DFT results

With r2SCAN, we obtain for Na on Ga's site in wurtzite GaN (P63mc) (charge +1, 3 unpaired electrons) (remark: sensitive to a small gap between the defect's levels) a Na–N bond-stretching force constant (3 nearest N neighbours) of 3.8 eV/Å² and a spring constant along the line from sodium to the 4th closest nitrogen atom of 2.9 eV/Å².